AlN (wurtzite), B content 8.33% of cation sites, (0001) film, biaxial strain ε = -2%, one quasi-random cation arrangement in an Al44B4N48 cell | DFT (PBEsol) (remark: the same calculation in r2SCAN+rVV10 missed its lab check) | electromechanical coupling factor kt² 3.1 %
wurtzite Al0.67Sc0.33N with Ga on 8.33% of the cation sites, (0001) film at +3% biaxial strain, one quasi-random Al28Sc16Ga4N48 cell | DFT (PBEsol) (remark: the same calculation in r2SCAN+rVV10 missed its lab check) | electromechanical coupling factor kt² 44.3 %
wurtzite Al0.75Sc0.25N with Zn on 4.17% of the cation sites and O on 4.17% of the anion sites, σ = 0, single SQS configuration, Al34Sc12Zn2N46O2 | DFT (PBEsol) (remark: the same calculation in r2SCAN+rVV10 missed its lab check) | electromechanical coupling factor kt² 17.8 %
Sc-substituted wurtzite GaN (25% of all cation sites) with neighboring c-plane cation layers filled one by one, supercell of Ga36Sc12N48, σij = 0 for all components | DFT (PBEsol) (remark: not checked against measurements) | electromechanical coupling factor kt² 1.9 %
Be and Ti co-doped wurtzite GaN (16.7% and 16.7% of cation sites, respectively), σ = 0, single SQS configuration, Ga32Be8Ti8N48 | hybrid DFT (HSE06) (remark: not checked against measurements) | electromechanical coupling factor kt² 3.3 %
BeO (wurtzite), Mg content 8.33% of cation sites, σ = 0, single SQS configuration, Be44Mg4O48 | hybrid DFT (HSE06) (remark: not checked against measurements) | electromechanical coupling factor kt² 1.5 %
Mg and Hf co-doped wurtzite AlN (8.33% and 8.33% of cation sites, respectively), (0001) film, biaxial strain ε = +2%, one quasi-random cation arrangement in an Al40Mg4Hf4N48 cell | r2SCAN+rVV10 (remark: this method missed its lab check) | electromechanical coupling factor kt² 19.2 %
wurtzite AlN with Zn on 6.25% of the cation sites and Mo on 2.08% of the cation sites, stress-free, one quasi-random Al44Zn3MoN48 cell | hybrid DFT (HSE06) (remark: the same calculation in r2SCAN+rVV10 missed its lab check) | electromechanical coupling factor kt² 6.7 %
Mg and Ti co-doped wurtzite AlN (16.7% and 16.7% of cation sites, respectively), σ = 0, single SQS configuration, Al32Mg8Ti8N48 | DFT (r2SCAN) (remark: the same calculation in r2SCAN+rVV10 missed its lab check) | electromechanical coupling factor kt² 10.9 %
wurtzite AlN with In on 25% of the cation sites, stress-free, one quasi-random Al36In12N48 cell | r2SCAN+rVV10 (remark: this method missed its lab check) | electromechanical coupling factor kt² 5.6 %
wurtzite GaN with O on 12.5% of the anion sites and compensating vacancies on 4.17% of the cation sites, stress-free, Ga46N42O6 cell | r2SCAN+rVV10 (remark: not checked against measurements) | electromechanical coupling factor kt² 1.9 %
Ca and Zr co-doped wurtzite AlN (16.7% and 16.7% of cation sites, respectively), (0001) film, biaxial strain ε = +1%, one quasi-random cation arrangement in an Al32Ca8Zr8N48 cell | DFT (PBEsol) (remark: the same calculation in r2SCAN+rVV10 missed its lab check) | electromechanical coupling factor kt² 16.7 %
Mg and Ti co-doped wurtzite Al0.67Sc0.33N (4.17% and 4.17% of cation sites, respectively), σ = 0, single SQS configuration, Al28Sc16Ti2Mg2N48 | DFT (r2SCAN) (remark: the same calculation in r2SCAN+rVV10 missed its lab check) | electromechanical coupling factor kt² 22.1 %
wurtzite GaN doped with Si (12.5% of cation sites), charge-compensated by cation vacancies (4.17% of cation sites), σ = 0, single SQS configuration, Ga40Si6N48 | hybrid DFT (HSE06) (remark: not checked against measurements) | electromechanical coupling factor kt² 1.8 %
Be and Zr co-doped wurtzite GaN (8.33% and 8.33% of cation sites, respectively), σ = 0, single SQS configuration, Ga40Be4Zr4N48 | DFT (LDA) (remark: not checked against measurements) | electromechanical coupling factor kt² 3.0 %
wurtzite AlN with La on 16.7% of the cation sites, with the dopants confined to every second basal plane, stress-free, Al40La8N48 cell | DFT (LDA) (remark: the same calculation in r2SCAN+rVV10 missed its lab check) | electromechanical coupling factor kt² 4.8 %
Mg and Si co-doped wurtzite AlN (8.33% and 8.33% of cation sites, respectively), (0001) film, biaxial strain ε = +3%, one quasi-random cation arrangement in an Al40Mg4Si4N48 cell | DFT (PBEsol) (remark: the same calculation in r2SCAN+rVV10 missed its lab check) | electromechanical coupling factor kt² 18.1 %
wurtzite Al0.75Sc0.25N with Be on 12.5% of the cation sites and compensating vacancies on 4.17% of the N sites, stress-free, one quasi-random Al30Sc12Be6N46 cell | DFT (LDA) (remark: the same calculation in r2SCAN+rVV10 missed its lab check; functionals disagree widely) | electromechanical coupling factor kt² 22.5 %
wurtzite AlN with Y on 16.7% of the cation sites, (0001) film at +2% biaxial strain, one quasi-random Al40Y8N48 cell | DFT (LDA) (remark: the same calculation in r2SCAN+rVV10 missed its lab check) | electromechanical coupling factor kt² 17.4 %
Ca and Zr co-doped wurtzite AlN (8.33% and 8.33% of cation sites, respectively), (0001) film, biaxial strain ε = -1%, one quasi-random cation arrangement in an Al40Ca4Zr4N48 cell | DFT (PBEsol) (remark: the same calculation in r2SCAN+rVV10 missed its lab check) | electromechanical coupling factor kt² 7.8 %
wurtzite Zn0.67Mg0.33O with Ge on 2.08% of the cation sites and compensating vacancies on 2.08% of the cation sites, stress-free, one quasi-random Zn30Mg16GeO48 cell | DFT (PBEsol) (remark: not checked against measurements) | electromechanical coupling factor kt² 11.4 %
ZnO (wurtzite), (0001) film, +2% epitaxial strain | DFT (LDA) (remark: not checked against measurements) | electromechanical coupling factor kt² 12.2 %
GaN (wurtzite), Nd content 8.33% of cation sites, σ = 0, single SQS configuration, Ga44Nd4N48 | DFT (PBEsol) (remark: not checked against measurements) | electromechanical coupling factor kt² 2.6 %
Al0.83Sc0.17N (wurtzite), Gd content 16.7% of cation sites, σ = 0, single SQS configuration, Al32Sc8Gd8N48 | r2SCAN+rVV10 (remark: this method missed its lab check) | electromechanical coupling factor kt² 13.8 %